Relaxed structures from a DFT study of these cases:
- a regular Si-Si bond with added H and OH near the interface of SiO2 on Si(001) (model 3)
- a regular Si-Si bond near the interface of SiO2 on Si(001) (model 3)

They can include metastable forms and reference structures, such as a clean host or a free molecule. Learned potentials proposed many of the starting structures, and made any amorphous part.

A periodic cell (H8O70Si133), relaxed in r2SCAN:
211
Lattice="10.8886 0 0 0 10.8886 0 0.5359 0.1607 30.0152" pbc="T T T"
O 2.808 8.2 0.138
O 8.319 2.713 0.246
Si 1.649 7.112 0.595
Si 3.927 9.324 0.61
Si 1.285 1.317 0.72
Si 4.41 4.107 0.655
Si 9.144 9.112 0.743
Si 7.252 1.574 0.787
Si 9.43 3.789 0.826
Si 7.458 7.391 0.76
Si 2.817 5.419 1.836
Si 5.58 8.223 1.926
Si 2.833 0.047 1.954
Si 8.328 5.533 1.962
Si 0.097 8.22 1.966
Si 5.687 2.779 2.074
Si 8.31 10.855 2.098
Si 0.048 2.646 2.175
Si 4.227 6.771 3.244
Si 4.233 1.387 3.323
Si 1.497 4.103 3.319
Si 1.469 9.579 3.336
Si 6.999 4.176 3.4
Si 9.723 6.799 3.371
Si 6.847 9.572 3.4
Si 9.643 1.28 3.51
Si 2.865 8.161 4.621
Si 2.866 2.746 4.68
Si 0.173 5.445 4.732
Si 5.566 5.481 4.707
Si 8.288 8.176 4.682
Si 5.542 0.046 4.758
Si 8.307 2.747 4.753
Si 0.162 10.861 4.801
Si 1.52 1.384 6.08
Si 6.931 1.398 6.097
Si 4.224 4.1 6.057
Si 9.695 4.082 6.091
Si 1.536 6.825 6.054
Si 6.938 6.828 6.069
Si 4.188 9.518 6.051
Si 9.65 9.508 6.089
Si 5.578 2.756 7.436
Si 8.308 5.448 7.413
Si 2.88 5.462 7.427
Si 0.146 8.159 7.417
Si 5.572 8.187 7.425
Si 2.853 10.887 7.424
Si 8.311 10.907 7.432
Si 0.157 2.723 7.452
Si 4.223 1.37 8.757
Si 9.676 1.365 8.818
Si 1.522 4.092 8.785
Si 6.957 4.097 8.796
Si 4.235 6.815 8.809
Si 9.676 6.802 8.765
Si 1.492 9.527 8.787
Si 6.945 9.545 8.777
Si 2.89 2.724 10.13
Si 11.038 5.452 10.116
Si 8.302 8.152 10.111
Si 5.587 10.924 10.109
Si 8.309 2.739 10.172
Si 5.617 5.458 10.163
Si 2.856 8.179 10.159
Si 11.031 10.869 10.166
Si 1.548 1.348 11.482
Si 6.912 1.374 11.512
Si 4.256 4.078 11.499
Si 9.686 4.133 11.5
Si 1.489 6.787 11.506
Si 6.982 6.813 11.535
Si 9.639 9.487 11.491
Si 4.259 9.561 11.467
Si 11.079 2.751 12.768
Si 2.91 5.448 12.836
Si 5.611 8.216 12.833
Si 8.24 10.834 12.814
Si 5.599 2.759 12.919
Si 8.354 5.477 12.934
Si 10.968 8.104 12.863
Si 2.941 10.907 12.857
Si 9.634 1.393 13.981
Si 1.548 9.462 14.062
Si 1.563 4.056 14.162
Si 4.266 6.859 14.17
Si 4.279 1.365 14.299
Si 6.979 4.128 14.292
Si 6.924 9.508 14.3
Si 9.659 6.815 14.411
Si 10.83 10.689 15.154
H 9.811 9.635 15.402
Si 8.361 2.641 15.497
Si 2.788 8.107 15.504
Si 2.993 2.83 15.612
Si 11.097 5.332 15.58
Si 5.683 5.633 15.582
Si 5.594 10.871 15.695
Si 8.152 8.123 15.79
O 0.385 0.361 16.611
Si 10.088 3.576 16.746
Si 4.179 4.443 16.782
Si 3.94 9.6 16.833
Si 7.31 1.111 16.947
O 2.2 2.157 16.901
Si 1.8 6.445 16.895
Si 6.707 6.984 17.245
Si 0.656 1.814 17.259
O 3.01 5.446 17.361
H 3.001 10.548 17.489
O 8.472 10.94 17.463
Si 8.819 9.352 17.645
O 5.007 3.854 18.055
H 9.673 3.981 18.102
O 10.346 8.912 18.051
O 6.816 1.948 18.258
O 1.168 6.967 18.304
Si 5.229 8.511 18.387
O 0.466 1.582 18.829
O 9.528 6.406 18.848
Si 6.295 3.347 18.883
O 7.514 4.422 18.944
Si 10.692 7.557 18.916
O 8.001 8.824 18.987
Si 7.938 6.011 19.086
O 5.618 9.903 19.209
O 4.666 7.497 19.558
H 8.348 9.042 19.867
Si 10.885 1.269 20.313
O 5.754 3.075 20.368
O 10.993 8.035 20.438
O 9.264 1.145 20.504
O 7.725 6.335 20.689
Si 5.495 10.396 20.743
O 0.613 10.709 20.738
O 4.537 0.787 20.915
O 3.163 2.974 21.056
O 0.519 2.504 21.181
Si 4.509 7.631 21.167
Si 4.633 2.36 21.278
O 6.957 10.84 21.275
Si 10.855 9.36 21.354
O 2.994 7.204 21.539
O 9.24 9.623 21.501
Si 8.505 0.194 21.583
O 1.499 4.908 21.639
O 4.859 9.163 21.59
Si 1.761 3.298 21.817
O 5.513 6.656 21.966
Si 7.022 6.111 22.136
Si 2.315 6.049 22.443
O 7.01 4.55 22.597
O 5.167 2.59 22.793
O 0.657 9.123 22.78
O 8.705 0.818 23.046
O 3.505 5.244 23.189
O 1.762 2.767 23.335
O 7.73 6.965 23.327
Si 6.231 3.521 23.587
O 1.391 6.728 23.573
H 2.264 3.228 24.014
Si 0.638 8.082 24.012
O 10.014 7.707 24.347
O 7.244 2.548 24.383
Si 8.098 1.18 24.493
O 5.429 4.398 24.691
Si 3.993 5.127 24.714
Si 8.548 7.196 24.706
O 7.17 10.815 24.967
O 1.331 8.748 25.29
O 2.846 4.203 25.404
O 4.094 6.589 25.368
O 9.357 1.439 25.476
O 8.651 5.785 25.511
O 7.904 8.345 25.66
O 5.406 8.872 25.794
H 2.893 10.626 25.934
Si 6.873 9.559 25.956
O 0.769 2.719 26.197
Si 4.535 7.678 26.479
Si 2.154 9.48 26.47
Si 10.158 2.239 26.628
Si 2.058 3.569 26.667
O 9.324 3.594 26.966
Si 8.945 5.174 26.983
O 3.206 8.382 27.08
O 3.115 2.594 27.401
O 5.268 4.167 27.444
O 6.966 10.176 27.458
O 1.657 4.801 27.62
O 10.181 6.013 27.649
O 5.396 6.853 27.589
O 1.115 10.002 27.595
O 5.406 1.453 27.73
O 10.323 1.192 27.861
O 7.597 5.355 27.851
Si 4.583 2.81 28.038
Si 6.016 5.451 28.129
Si 6.162 0.231 28.5
Si 0.564 5.54 28.549
Si 11.009 10.796 28.587
O 9.912 9.753 29.182
O 1.336 6.752 29.291
H 7.718 7.31 29.34
O 5.082 10.194 29.279
O 7.203 0.923 29.513
O 4.456 3.083 29.63
O 10.886 4.456 29.595
H 2.357 2.411 29.743
O 5.773 5.353 29.734
O 0.912 0.393 29.905

A periodic cell (H8O70Si133), relaxed in r2SCAN:
211
Lattice="10.8886 0 0 0 10.8886 0 0.5359 0.1607 30.0152" pbc="T T T"
O 2.812 8.193 0.146
O 8.324 2.705 0.242
Si 4.402 4.11 0.629
Si 1.655 7.101 0.596
Si 3.932 9.315 0.619
Si 1.282 1.301 0.715
Si 9.141 9.102 0.739
Si 7.251 1.565 0.769
Si 9.434 3.779 0.829
Si 7.451 7.382 0.762
Si 2.818 5.414 1.842
Si 5.577 8.213 1.94
Si 2.831 0.041 1.957
Si 8.324 5.525 1.963
Si 0.092 8.21 1.963
Si 5.68 2.777 2.053
Si 8.302 10.848 2.093
Si 0.044 2.629 2.18
Si 4.228 1.391 3.322
Si 1.49 4.096 3.324
Si 4.221 6.766 3.258
Si 1.46 9.574 3.337
Si 6.987 4.17 3.396
Si 9.716 6.796 3.374
Si 6.843 9.57 3.407
Si 9.631 1.271 3.517
Si 2.854 8.161 4.63
Si 2.86 2.744 4.69
Si 0.164 5.442 4.738
Si 5.56 5.474 4.717
Si 8.282 8.173 4.69
Si 5.533 0.049 4.762
Si 8.295 2.745 4.757
Si 0.151 10.852 4.81
Si 1.505 1.382 6.089
Si 6.917 1.401 6.109
Si 4.213 4.102 6.074
Si 9.681 4.083 6.099
Si 1.522 6.826 6.065
Si 6.931 6.827 6.079
Si 4.175 9.524 6.059
Si 9.639 9.502 6.106
Si 8.296 5.448 7.431
Si 2.867 5.469 7.443
Si 0.133 8.152 7.441
Si 5.561 8.191 7.432
Si 2.839 10.891 7.439
Si 8.298 10.91 7.442
Si 0.143 2.724 7.463
Si 5.564 2.757 7.457
Si 4.199 1.38 8.782
Si 9.655 1.371 8.831
Si 1.508 4.095 8.8
Si 6.942 4.103 8.819
Si 4.223 6.828 8.824
Si 9.665 6.791 8.796
Si 1.475 9.533 8.806
Si 6.924 9.556 8.788
Si 8.282 8.161 10.118
Si 5.566 10.936 10.129
Si 2.871 2.744 10.163
Si 8.291 2.74 10.199
Si 11.025 5.43 10.155
Si 5.594 5.465 10.184
Si 2.844 8.192 10.179
Si 11.017 10.887 10.182
Si 1.518 1.374 11.515
Si 6.872 1.398 11.541
Si 4.237 4.096 11.544
Si 1.493 6.778 11.518
Si 6.961 6.828 11.542
Si 9.617 9.505 11.492
Si 4.233 9.591 11.498
Si 9.677 4.1 11.556
Si 10.954 8.102 12.83
Si 5.579 8.224 12.842
Si 8.189 10.832 12.813
Si 2.923 0.075 12.89
Si 11.052 2.715 12.879
Si 2.889 5.454 12.899
Si 8.331 5.482 12.929
Si 5.568 2.779 12.983
Si 1.518 9.462 14.014
Si 9.533 1.339 14.069
Si 4.26 6.884 14.218
Si 1.552 4.066 14.259
Si 6.961 4.178 14.329
Si 6.891 9.516 14.295
Si 4.221 1.429 14.403
Si 9.659 6.821 14.364
Si 11.036 10.868 15.197
Si 2.776 8.185 15.507
Si 8.352 2.712 15.55
Si 11.079 5.399 15.627
Si 5.738 5.732 15.651
Si 8.238 8.178 15.706
Si 5.585 10.903 15.705
Si 3.041 2.986 15.791
O 1.091 1.056 15.969
O 10.553 9.969 16.561
Si 10.081 3.658 16.833
Si 4.186 4.656 16.896
Si 1.74 6.6 16.926
Si 3.962 9.629 16.872
Si 7.244 1.208 16.955
Si 0.824 2.038 17.252
O 2.336 2.635 17.297
Si 6.839 7.107 17.259
H 0.313 10.083 17.276
O 2.988 5.662 17.427
O 8.438 0.22 17.481
Si 8.889 9.518 17.509
H 3.041 10.574 17.571
O 6.657 2.057 18.217
H 9.65 4.028 18.192
O 4.95 4.088 18.22
O 1.04 7.23 18.26
H 7.729 9.002 18.332
Si 5.285 8.503 18.39
O 0.408 1.102 18.52
O 9.998 9.012 18.641
Si 6.247 3.447 18.928
O 7.509 4.474 18.959
O 9.548 6.394 19.021
Si 10.627 7.608 19.145
Si 7.947 6.041 19.159
O 5.77 9.847 19.228
O 4.714 7.482 19.554
Si 10.973 1.108 20.116
O 5.815 3.113 20.432
O 9.378 1.035 20.455
O 0.687 2.491 20.669
O 7.677 6.366 20.745
O 11.113 7.953 20.656
O 0.754 10.647 20.741
Si 5.614 10.352 20.757
O 4.678 0.765 20.898
O 3.246 2.921 21.074
Si 4.521 7.62 21.162
Si 4.715 2.327 21.307
O 7.082 10.737 21.29
O 1.549 4.898 21.425
O 2.996 7.212 21.507
Si 10.996 9.35 21.487
Si 8.617 0.162 21.608
Si 1.754 3.278 21.59
O 4.904 9.144 21.584
O 9.421 9.652 21.746
O 5.468 6.62 22
Si 6.984 6.108 22.191
Si 2.295 6.013 22.336
O 7.012 4.546 22.646
O 5.219 2.531 22.832
O 0.857 9.152 22.9
O 8.684 0.973 22.999
O 1.466 2.767 23.093
O 3.452 5.193 23.121
O 7.657 6.974 23.385
O 1.328 6.629 23.468
Si 6.231 3.513 23.633
H 1.922 3.182 23.833
Si 0.665 7.995 24.015
O 9.999 7.699 24.226
Si 8.098 1.203 24.481
O 7.234 2.573 24.482
O 5.37 4.401 24.68
Si 3.925 5.113 24.654
Si 8.563 7.203 24.706
O 7.199 10.796 24.913
O 2.775 4.186 25.333
O 4.026 6.582 25.314
O 1.302 8.475 25.404
O 9.358 1.411 25.476
O 8.696 5.795 25.515
O 7.974 8.363 25.682
O 5.454 8.818 25.709
H 2.763 10.518 25.769
Si 6.896 9.55 25.917
O 0.771 2.681 26.155
Si 4.556 7.652 26.412
Si 2.132 9.385 26.454
Si 10.166 2.214 26.617
Si 2.047 3.551 26.625
O 9.353 3.582 26.96
Si 8.966 5.162 26.982
O 3.282 8.401 27.078
O 3.118 2.589 27.355
O 5.289 4.132 27.42
O 6.94 10.174 27.419
O 5.421 6.811 27.505
O 1.644 4.768 27.599
O 1.132 9.96 27.591
O 5.381 1.43 27.736
O 10.188 6.003 27.671
O 7.611 5.326 27.842
O 10.349 1.17 27.85
Si 4.573 2.798 28.02
Si 6.026 5.425 28.093
Si 6.161 0.217 28.488
Si 0.579 5.519 28.549
Si 11.025 10.767 28.577
O 9.918 9.738 29.177
O 1.368 6.727 29.281
H 7.698 7.303 29.344
O 5.105 10.175 29.294
O 7.217 0.917 29.485
O 4.427 3.092 29.608
O 10.908 4.446 29.611
H 2.34 2.402 29.736
O 5.754 5.354 29.698
O 0.928 0.363 29.897

A periodic cell (H8O70Si133, charge +1, net moment 1 μB), relaxed in r2SCAN:
211
Lattice="10.8886 0 0 0 10.8886 0 0.5359 0.1607 30.0152" pbc="T T T"
O 2.803 8.206 0.14
O 8.318 2.716 0.248
Si 4.41 4.109 0.629
Si 1.643 7.117 0.575
Si 3.926 9.33 0.597
Si 1.278 1.314 0.695
Si 7.45 7.389 0.743
Si 9.137 9.112 0.722
Si 7.249 1.574 0.765
Si 9.429 3.795 0.815
Si 2.816 5.424 1.828
Si 2.828 0.055 1.946
Si 5.577 8.225 1.921
Si 8.319 5.539 1.96
Si 0.089 8.226 1.961
Si 5.682 2.782 2.065
Si 8.309 10.855 2.091
Si 0.052 2.648 2.165
Si 4.221 6.778 3.231
Si 4.229 1.393 3.312
Si 1.494 4.109 3.307
Si 1.464 9.586 3.32
Si 6.99 4.18 3.387
Si 9.717 6.805 3.362
Si 6.844 9.576 3.39
Si 9.64 1.29 3.493
Si 2.861 8.17 4.622
Si 2.862 2.753 4.679
Si 0.17 5.452 4.729
Si 5.561 5.491 4.706
Si 8.284 8.183 4.684
Si 5.539 0.053 4.755
Si 8.303 2.756 4.753
Si 0.158 10.867 4.797
Si 4.22 4.109 6.049
Si 1.531 6.832 6.048
Si 4.186 9.527 6.046
Si 1.514 1.39 6.072
Si 6.928 1.404 6.09
Si 9.693 4.091 6.086
Si 6.934 6.834 6.064
Si 9.647 9.517 6.083
Si 5.575 2.766 7.438
Si 2.877 5.471 7.431
Si 8.305 5.457 7.419
Si 0.145 8.168 7.421
Si 5.568 8.195 7.43
Si 2.851 10.896 7.429
Si 8.308 10.917 7.437
Si 0.153 2.73 7.456
Si 4.22 1.382 8.756
Si 9.673 1.373 8.819
Si 1.521 4.099 8.783
Si 6.953 4.107 8.795
Si 4.232 6.823 8.809
Si 9.673 6.814 8.765
Si 1.489 9.535 8.788
Si 6.942 9.554 8.775
Si 2.889 2.738 10.141
Si 11.038 5.463 10.121
Si 8.299 8.165 10.12
Si 5.585 10.936 10.115
Si 8.305 2.749 10.18
Si 5.612 5.468 10.174
Si 2.852 8.187 10.168
Si 11.029 10.878 10.176
Si 1.548 1.358 11.485
Si 6.907 1.389 11.517
Si 4.253 4.092 11.512
Si 9.682 4.147 11.498
Si 1.489 6.792 11.513
Si 6.977 6.827 11.539
Si 9.639 9.496 11.499
Si 4.258 9.569 11.468
Si 11.08 2.768 12.772
Si 5.602 8.226 12.848
Si 8.236 10.847 12.822
Si 5.595 2.772 12.938
Si 2.909 5.461 12.862
Si 8.354 5.492 12.937
Si 10.967 8.107 12.874
Si 2.944 10.916 12.865
Si 9.628 1.417 13.976
Si 1.556 9.463 14.059
Si 1.556 4.065 14.177
Si 4.258 6.879 14.2
Si 4.272 1.373 14.313
Si 6.976 4.157 14.296
Si 6.92 9.518 14.303
Si 9.654 6.82 14.421
Si 10.837 10.706 15.13
H 9.817 9.652 15.373
Si 8.369 2.679 15.492
Si 2.775 8.128 15.546
Si 2.983 2.838 15.634
Si 11.095 5.341 15.603
Si 5.687 5.655 15.608
Si 5.602 10.886 15.706
Si 8.156 8.144 15.792
O 0.421 0.37 16.576
Si 10.093 3.58 16.771
Si 4.183 4.447 16.795
Si 7.331 1.143 16.927
O 2.198 2.183 16.934
Si 1.792 6.448 16.938
Si 3.939 9.637 16.857
Si 0.655 1.805 17.28
Si 6.719 7.01 17.271
O 8.523 0.092 17.378
O 3.017 5.453 17.369
H 3.015 10.587 17.53
Si 8.891 9.397 17.606
O 10.394 8.859 17.965
O 5.008 3.834 18.054
H 9.665 3.982 18.123
O 6.834 1.943 18.259
O 1.159 6.925 18.355
Si 5.17 8.46 18.396
O 0.435 1.513 18.831
O 9.505 6.414 18.841
Si 6.295 3.336 18.891
O 7.501 4.427 18.938
Si 10.677 7.557 18.931
O 8.185 8.978 19.025
Si 7.933 6.01 19.113
H 7.358 9.44 19.245
O 5.741 9.775 19.278
O 4.548 7.469 19.542
Si 10.875 1.178 20.323
O 5.749 3.056 20.371
O 10.948 8.029 20.449
O 9.259 1.006 20.503
O 7.709 6.321 20.706
O 0.646 10.642 20.75
Si 5.515 10.312 20.816
O 4.607 0.74 20.912
O 3.161 2.879 21.067
O 0.505 2.418 21.189
Si 4.426 7.572 21.163
Si 4.65 2.316 21.291
Si 10.895 9.316 21.428
O 6.987 10.666 21.356
O 2.923 7.132 21.543
O 1.483 4.811 21.64
O 4.769 9.105 21.597
Si 8.531 10.999 21.656
Si 1.752 3.203 21.824
O 9.344 9.612 21.803
O 5.465 6.604 21.919
Si 6.981 6.093 22.14
Si 2.273 5.961 22.45
O 6.993 4.534 22.605
O 5.183 2.556 22.805
O 0.823 9.022 22.784
O 8.636 0.935 23.03
O 3.497 5.191 23.177
O 1.767 2.682 23.346
O 7.64 6.962 23.345
Si 6.22 3.514 23.609
O 1.355 6.601 23.609
H 2.283 3.15 24.009
Si 0.642 7.992 24.011
O 9.98 7.69 24.236
Si 8.073 1.207 24.506
O 7.212 2.574 24.467
O 5.413 4.406 24.698
Si 3.973 5.121 24.707
Si 8.53 7.197 24.676
O 7.166 10.816 24.958
O 4.062 6.592 25.348
O 2.837 4.194 25.406
O 1.266 8.605 25.354
O 9.343 1.433 25.487
O 8.657 5.793 25.496
O 7.929 8.353 25.653
O 5.419 8.857 25.768
H 2.808 10.566 25.813
Si 6.88 9.554 25.937
O 0.761 2.712 26.195
Si 2.121 9.435 26.443
Si 4.532 7.677 26.453
Si 10.149 2.24 26.625
Si 2.049 3.562 26.662
O 9.326 3.601 26.969
Si 8.942 5.179 26.964
O 3.222 8.399 27.076
O 3.104 2.586 27.403
O 5.264 4.159 27.438
O 6.961 10.166 27.447
O 1.651 4.793 27.622
O 10.174 6.021 27.645
O 5.387 6.845 27.567
O 1.122 10.004 27.588
O 5.401 1.449 27.724
O 7.594 5.359 27.838
O 10.321 1.199 27.869
Si 4.575 2.805 28.025
Si 6.012 5.449 28.105
Si 6.163 0.228 28.48
Si 0.559 5.546 28.532
Si 11.009 10.794 28.57
O 9.909 9.749 29.168
O 1.334 6.76 29.277
H 7.704 7.304 29.327
O 5.086 10.198 29.277
O 7.204 0.921 29.499
O 4.449 3.079 29.623
O 10.885 4.477 29.6
H 2.339 2.408 29.714
O 5.769 5.356 29.718
O 0.903 0.377 29.907

A periodic cell (H8O70Si133, charge +1, net moment 1 μB), relaxed in r2SCAN:
211
Lattice="10.8886 0 0 0 10.8886 0 0.5359 0.1607 30.0152" pbc="T T T"
O 2.821 8.213 0.143
O 8.314 2.728 0.246
Si 4.385 4.084 0.622
Si 1.675 7.116 0.599
Si 3.94 9.333 0.614
Si 1.278 1.278 0.676
Si 9.146 9.079 0.738
Si 7.256 1.572 0.766
Si 7.444 7.384 0.762
Si 9.42 3.788 0.863
Si 2.824 5.418 1.829
Si 2.832 0.056 1.945
Si 5.578 8.228 1.93
Si 5.663 2.76 2.043
Si 8.304 5.534 1.971
Si 0.096 8.208 1.961
Si 8.314 10.85 2.068
Si 0.053 2.619 2.157
Si 4.216 6.781 3.236
Si 4.219 1.397 3.318
Si 1.484 4.106 3.297
Si 1.452 9.591 3.319
Si 6.958 4.178 3.377
Si 9.708 6.806 3.365
Si 6.843 9.592 3.384
Si 9.631 1.277 3.495
Si 2.849 8.179 4.602
Si 5.533 0.063 4.743
Si 2.853 2.767 4.667
Si 8.287 2.76 4.721
Si 0.161 5.453 4.714
Si 5.547 5.495 4.695
Si 8.279 8.198 4.664
Si 0.145 10.868 4.791
Si 4.2 4.13 6.048
Si 1.514 6.849 6.032
Si 6.919 6.857 6.039
Si 4.168 9.544 6.027
Si 1.495 1.409 6.055
Si 6.911 1.428 6.08
Si 9.669 4.104 6.062
Si 9.627 9.528 6.082
Si 8.288 0.052 7.415
Si 0.132 2.753 7.423
Si 5.56 2.792 7.419
Si 2.858 5.5 7.412
Si 8.284 5.483 7.377
Si 5.554 8.218 7.394
Si 11.017 8.182 7.402
Si 2.833 10.921 7.394
Si 4.187 1.416 8.729
Si 9.647 6.825 8.738
Si 9.646 1.412 8.792
Si 1.494 4.126 8.756
Si 6.932 4.155 8.77
Si 4.215 6.866 8.784
Si 1.467 9.572 8.758
Si 6.906 9.589 8.752
Si 5.542 0.089 10.081
Si 2.865 2.777 10.111
Si 8.284 2.801 10.139
Si 5.586 5.512 10.143
Si 11.004 5.471 10.089
Si 2.838 8.24 10.127
Si 8.277 8.199 10.065
Si 11.017 10.933 10.134
Si 1.469 6.827 11.43
Si 9.611 9.554 11.427
Si 1.517 1.416 11.472
Si 6.849 1.469 11.453
Si 4.22 4.141 11.485
Si 9.67 4.152 11.504
Si 6.954 6.884 11.495
Si 4.201 9.647 11.464
Si 8.183 10.92 12.7
Si 11.071 2.783 12.82
Si 2.842 5.498 12.803
Si 10.956 8.154 12.755
Si 5.574 8.296 12.784
Si 2.894 0.127 12.886
Si 5.542 2.815 12.916
Si 8.32 5.528 12.876
Si 9.525 1.412 13.969
Si 1.504 9.467 14.014
Si 4.203 6.935 14.079
Si 1.552 4.125 14.222
Si 6.956 4.187 14.244
Si 6.862 9.684 14.192
Si 9.692 6.866 14.276
Si 4.202 1.499 14.378
Si 11.027 10.957 15.097
Si 8.377 2.754 15.486
Si 5.662 5.747 15.454
Si 2.828 8.234 15.47
Si 8.247 8.309 15.488
Si 11.085 5.46 15.585
Si 5.581 0.126 15.701
Si 3.036 3.055 15.779
O 1.028 1.05 16.009
H 10.484 10.147 16.405
Si 10.062 3.735 16.789
Si 6.764 7.211 16.841
Si 4.211 4.72 16.878
Si 1.778 6.653 16.852
Si 4.009 9.676 16.855
Si 7.272 1.311 16.951
Si 9.141 9.663 17.117
Si 0.787 2.09 17.251
O 2.304 2.677 17.26
O 3.002 5.714 17.409
O 8.347 0.135 17.483
H 3.065 10.58 17.577
H 9.517 4.115 18.106
O 1.032 7.356 18.124
O 6.903 2.3 18.204
O 5.036 4.176 18.174
Si 5.39 8.496 18.293
O 9.771 8.913 18.405
O 11.214 1.182 18.513
Si 6.338 3.636 18.957
O 7.441 4.848 19.089
Si 10.662 7.679 19.059
O 6.035 9.801 19.09
O 9.732 6.356 19.239
O 4.725 7.509 19.415
O 7.458 7.491 19.656
Si 8.242 6.056 19.835
H 7.943 8.254 19.995
Si 11.005 1.283 20.124
O 5.883 3.17 20.421
O 9.427 1.254 20.524
O 0.78 2.677 20.548
O 11.2 8.218 20.478
O 4.753 0.747 20.629
Si 5.753 10.366 20.597
O 0.794 10.852 20.801
O 3.331 2.897 21.04
Si 4.756 7.589 21.044
Si 4.792 2.267 21.213
O 7.149 10.897 21.175
O 1.757 4.997 21.351
O 8.302 5.77 21.419
O 5.159 9.117 21.448
Si 11.03 9.509 21.445
Si 1.863 3.374 21.527
O 3.248 7.256 21.523
Si 8.657 0.302 21.599
O 9.429 9.758 21.604
O 5.775 6.53 21.724
Si 2.47 6.087 22.315
Si 7.074 5.921 22.482
O 5.28 2.272 22.754
O 0.79 9.202 22.879
O 8.691 0.985 23.049
O 1.488 2.86 23.006
O 6.807 4.439 23.032
O 3.581 5.243 23.143
O 1.423 6.716 23.364
O 7.499 6.928 23.671
Si 6.058 3.237 23.798
H 1.775 3.327 23.799
Si 0.648 8 23.963
O 9.988 7.612 24.151
Si 8.107 1.089 24.552
O 7.092 2.342 24.646
Si 3.849 5.009 24.711
O 5.017 3.91 24.826
Si 8.612 7.137 24.832
O 7.329 10.596 24.909
O 2.491 4.336 25.292
O 4.204 6.424 25.387
O 1.26 8.468 25.366
O 9.36 1.373 25.529
O 8.806 5.7 25.562
H 2.79 10.457 25.748
O 5.552 8.71 25.753
O 8.11 8.271 25.882
Si 6.986 9.442 25.998
O 0.756 2.634 26.215
Si 2.143 9.327 26.424
Si 4.621 7.573 26.454
Si 2.013 3.554 26.628
Si 10.161 2.16 26.686
O 3.288 8.311 27.005
O 9.356 3.521 27.067
Si 9.027 5.112 27.052
O 3.217 2.644 27.188
O 5.409 4.144 27.449
O 6.966 10.168 27.448
O 5.455 6.816 27.625
O 1.17 9.907 27.585
O 5.405 1.437 27.726
O 1.69 4.686 27.72
O 10.259 5.97 27.685
O 10.36 1.099 27.895
O 7.684 5.364 27.905
Si 4.617 2.825 27.972
Si 6.099 5.429 28.166
Si 6.169 0.227 28.489
Si 0.624 5.509 28.601
Si 11.055 10.689 28.585
O 9.943 9.658 29.166
O 1.407 6.746 29.279
H 7.696 7.325 29.342
O 5.1 10.195 29.286
O 7.225 0.926 29.483
H 2.299 2.341 29.641
O 4.376 3.123 29.554
O 10.918 4.487 29.686
O 5.819 5.321 29.764
O 0.948 0.277 29.918
